DFT results

[Ce(C3H6NO2)(H2O)7]²⁺(aq) (capped square antiprismatic, doublet, ligand bound by 1 amine N and 1 carboxyl O; ligand, in any protonation state: L-alaninate) was studied in B3LYP-D4/C-PCM with no outer waters, where its Ce–O_carboxyl bond distance equals 2.436 Å, its bond distance between the cerium centre and the ligand's amine N atom equals 2.651 Å, its minimum Ce–O(H2O) bond distance equals 2.596 Å and its greatest cerium–oxygen bond length to an aqua ligand equals 2.656 Å.